Calculated properties

At the r2SCAN meta-GGA level, Mg$_2$ScAl$_3$O$_8$ in Cm, #8 shows a formation energy of -3.21 eV/atom.
At the r2SCAN meta-GGA level, BaScAgS$_2$Se in Cmcm, #63 shows a volume of 24.0 Å³/atom.
At the rVV10+SOC level, CoV$_2$S$_6$ in C2/m, #12 shows a magnetic moment of 0.11 μB/atom.
At the SCAN level, HfAuIn in F-43m, #216 shows a formation energy of -0.71 eV/atom.
According to HSE06+D3, ordered Sr$_{0.5}$Ca$_{0.5}$I$_2$ in P2/m, #10 (ε$_{biax}$ = +2% in the (100) plane) has a calculated band gap of 4.68 eV.
According to PET-MAD-S 1.6 (machine-learned potential), BaLaCuSe3 in Cmcm has a volume of 28.0 Å³/atom.
According to r2SCAN meta-GGA, YSc$_4$AlN$_6$ in P-3m1, #164 has a volume of 11.4 Å³/atom.
According to GGA-PBEsol, KNaO in Cmce, #64 (remark: doubtful) has a hole mass (harmonic mean over directions) of 2.866 m_e.
According to HISS, Pt$_2$CoAl$_3$ in P4/mmm, #123 (+1.5% strain applied along the [110] axis) has a lowest optical phonon at the zone centre (negative if imaginary) of 50.74 cm⁻¹.
According to r2SCAN meta-GGA, Ba$_2$IrCu in R3m, #160 (ε$_{biax}$ = -0.75% in the (0001) plane) has a lattice constant a of 4.356 Å, a lattice constant c of 25.52 Å, a density of 6.301 g/cm³, a mean distance to the nearest neighbour of 2.875 Å, a shortest distance from Cu to its first shell of neighbours of 2.515 Å and a longest distance from Cu to its first shell of neighbours of 2.515 Å.
According to PET-OMat-S (machine-learned potential), CsBiIn$_2$Br$_6$ in R3, #146 has a formation energy of -1.08 eV/atom.
According to GGA-PBEsol, ordered Mg$_{0.25}$Zn$_{0.75}$O in P-4m2, #115 ((001) in-plane biaxial strain of +3%, no out-of-plane cell relaxation) has an energy relative to the unstrained cell of 17.68 meV/atom and a mean in-plane stress, positive in tension of 7.772 GPa.
At the r2SCAN meta-GGA level, IrAgCu$_2$ in P2/m, #10 shows a density of states within about 0.2 eV of the Fermi level of 0.694 states/eV per atom, a mean Fermi velocity of 3.905 10⁵ m/s, a Drude plasma energy (mean over directions) of 5.782 eV and a resistivity times mean free path, ρλ (mean over directions) of 8.823 10⁻¹⁶ Ω m².
According to MACE-MPA-0 (machine-learned potential), TaPt2 in Immm (at 6 GPa) (remark: without LO-TO splitting) has a highest zone-center phonon of 169 cm-1.
At the HSE06 hybrid DFT level, Hf$_2$RuPd in Fm-3m, #225 (remark: doubtful: it includes the strain energy of another functional's geometry) shows a formation energy of -0.78 eV/atom.
According to HSE06 hybrid DFT, Ti$_5$AlC$_2$ in P-6m2, #187 (in the Zr$_5$AlC$_2$ lattice) has a calculated band gap of 0.00 eV.
At the HSE06 hybrid DFT level, V2NbFe in Fm-3m shows a lowest optical phonon at the zone centre (negative if imaginary) of 226.3 cm⁻¹.
According to DFT-LDA, SrSnSSe in P4/mmm, #123 has a volume of 26.0 Å³/atom.
At the r2SCAN meta-GGA level, BaMgTiSe$_4$ in P4/nbm, #125 shows a static dielectric constant of 7.5.
According to r2SCAN meta-GGA, SrSiAs$_2$ in I-42d, #122 has a calculated band gap of 1.15 eV.
According to HISS+SOC, Hg4STe3 in Amm2 has a volume of 31.9 Å³/atom.
According to r2SCAN+D3(BJ)-ATM, KBiSe$_2$ in R3m, #160 (at a pressure of 6 GPa) has a mean electronic relative permittivity of 8.315 and a long-wavelength refractive index (mean over directions) of 2.884.
According to DFT-LDA, LiNaZnS$_2$ in C2/c, #15 (remark: doubtful: it includes the strain energy of another functional's geometry) has a formation energy of -1.07 eV/atom.
At the GGA-PBEsol level, Ca$_4$ZnAl in P4/mmm, #123 shows a density of states within about 0.2 eV of the Fermi level of 0.779 states/eV per atom, a Drude plasma energy (mean over directions) of 3.938 eV, a Drude plasma energy (in the basal plane) of 3.859 eV, a Drude plasma energy (along c) of 4.090 eV, a resistivity times mean free path, ρλ (mean over directions) of 15.80 10⁻¹⁶ Ω m² and a resistivity times mean free path, ρλ (in the basal plane) of 16.40 10⁻¹⁶ Ω m².